According to r2SCAN+rVV10 with HSE06 band edges, Ge on S's site in GeS in P21/m (in the growth that favours it most) (remark: further charges may be stable; The perfect crystal gains by a distortion that a defect or a carrier set off in another calculation, so it is probably unstable at 0 K, and these numbers are for the undistorted form) has an energy of formation for net charge 0 with the electron chemical potential at the VBM of 1.37 eV, an energy of formation for net charge -1 with the electron chemical potential at the VBM of 1.53 eV and an energy of formation for net charge -2 with the electron chemical potential at the VBM of 1.78 eV.
According to r2SCAN+rVV10, Na2HfI6 in R-3 has an E_exfol of 11.2 meV/Å^2, an E_exfoliation of 62 meV/atom and a monolayer IP of 6.81 eV.